formula; symmetry; case; method; remark; net spin moment of the cell [μB]; largest spin moment on one atom [μB]
HfSn4S2Se8; P3m1; Fe(Sn) defect (site 2 of 4), substitution level 1/12; vdW-DF2; doubtful: the moment doesn't fit the electron count, so bands are partly filled on this k-mesh; 1.879; 1.890